DFT results

Formula; Space group; System; Theory; Result
NdOF; P4/nmm; -; HISS; largest single-site spin moment (m_max) 2.880 Bohr magnetons
CuAcTeO6; P312; under +3.6% shear between [11-20] and [0001]; PBEsol+SOC; "largest single-site spin moment (m_max) 0.888 Bohr magnetons; largest magnitude of the atomic orbital moment μL 0.080 Bohr magnetons"